Calculated properties

Hf$_3$Ta$_4$NbC$_8$ (Cm), P-on-C substitution (site 2 of 8), 1-in-24 replacement by DFT-HSE06 → density of electronic states g(E) within roughly 0.4 eV on either side of the Fermi level 0.234 states/eV per atom
(110)-oriented Sc$_5$ZrIn$_4$ surface (P4/mmm), 7.0 Å thick film by DFT-PBEsol → density of electronic states g(E) within roughly 0.2 eV on either side of the Fermi level 1.121 states/eV per atom
Ac$_2$SnAt$_2$, Ge-on-Sn substitution in a sheet, 1-in-7 replacement by HISS → electron affinity χ 3.86 eV
Ca2PdCuP2 (P-6m2) by DFT-PBEsol (remark: doubtful) → density of electronic states g(E) within roughly 0.4 eV on either side of the Fermi level 0.270 states/eV per atom
HfFeGe (P4/nmm), (001) surface, 18.7 Å film by DFT-HSE06 → calculated band gap 0.00 eV
(100)-oriented Ca$_2$Rh$_2$Zn surface (C2/c), 14.1 Å thick film by MACE-MPA-0 (machine-learned potential) → surface energy γ 0.98 J m⁻²
RbAgO2 (C2/c), N substituting for O, 1 in 16 by BEEF-vdW (remark: doubtful: it includes the strain energy of another functional's geometry) → substitutional energy 3.64 eV
Ba$_2$LaTaO$_6$ (R$\bar{3}$), Eu-on-La substitution, 1-in-4 replacement by DFT-HSE06 (remark: doubtful) → calculated largest eigenvalue gap in the neighborhood of the Fermi level 3.647 eV
YSI, Br-on-S substitution in a sheet, 1-in-12 replacement by PET-MAD-S 1.6 (machine-learned potential) → substitutional energy 0.71 eV
TiZrTaSe$_6$ (R3), ultrathin sheet, 1-layer by MGGAC (remark: doubtful) → density of electronic states g(E) within roughly 0.2 eV on either side of the Fermi level 0.460 states/eV per atom
Hf$_2$Si (I4/mcm), Nb-on-Hf substitution, 25% Nb-doped by DFT-r2SCAN → density of electronic states g(E) within roughly 0.4 eV on either side of the Fermi level 0.418 states/eV per atom
Hf$_5$NbN$_6$ (P$\bar{6}$m2), neutral H interstitial, 48 atoms per supercell by DFT-r2SCAN → largest host-atom relaxation distance 0.061 Å
BaNiSe2O8 (R-3), neutral O vacancy (4-fold site), 36-atom cell by DFT-HSE06 → average nearest-neighbor outward relaxation at the defect site -0.242 Å, largest host-atom relaxation distance 0.252 Å
(010)-oriented MnRhP surface (Pnma), 7.2 Å thick film by DFT-PBEsol → density of electronic states g(E) within roughly 0.2 eV on either side of the Fermi level 0.539 states/eV per atom, near-E$_F$ spin polarization -14.48 %, highest spin magnetic moment among all atomic sites 3.242 μB
Sb$_5$Se$_5$S$_2$ (C2/m) by DFT-HSE06 (remark: doubtful: it includes the strain energy of another functional's geometry) → formation energy -0.14 eV/atom
ZrIrCo4 (F-43m), neutral Ir vacancy, 24-atom cell by DFT-HSE06 → density of electronic states g(E) within roughly 0.4 eV on either side of the Fermi level 0.377 states/eV per atom, near-E$_F$ spin polarization 5.11 %, net spin magnetic moment per cell 28.52 μB, highest spin magnetic moment among all atomic sites 2.035 μB
(0001)-oriented Nb$_3$W surface (R$\bar{3}$m), 5.6 Å thick film by DFT (LDA) (remark: doubtful) → density of electronic states g(E) within roughly 0.2 eV on either side of the Fermi level 0.994 states/eV per atom
Ba$_3$Fe$_2$O$_5$Te (P4/mmm), neutral Fe vacancy, pure-element reservoirs, 33-atom supercell by DFT-PBEsol (remark: not the ground state) → defect formation energy 0.99 eV
Ba$_4$AuGa (P4/mmm), Y-on-Ba substitution (next to 5 Ba and 4 Ga), 1-in-16 replacement by DFT-r2SCAN → substitutional energy 0.11 eV
Pt$_7$PdGe$_2$Si$_6$ (Pm), neutral Pt vacancy (site 4 of 7), pure-element reservoirs, 32-atom supercell by DFT-r2SCAN → defect formation energy 2.10 eV
SrMgAg, slab model of the (100) surface, ~9 Å thick, indexed on the ordered crystal's axes, outermost Ag replaced by Cd by DFT-r2SCAN → electron work function 3.07 eV
(001)-oriented BiTeS surface (C2/m), 11.3 Å thick film by DFT-r2SCAN → VBM depth below vacuum 4.48 eV
Ta$_5$Ru (Cmmm) by PET-MAD-S 1.6 (machine-learned potential) (remark: without LO-TO splitting) → highest-frequency Γ mode without LO–TO splitting 185 1/cm
MgCd2STe2 (P3m1) by DFT-PBEsol → stiffness matrix element C13 30.57 GPa, stiffness matrix element C33 72.90 GPa, stiffness matrix element C44 10.75 GPa, ν$_H$ 0.359, longitudinal sound speed in the polycrystalline material 3.557 km/s, polycrystalline transverse sound velocity 1.667 km/s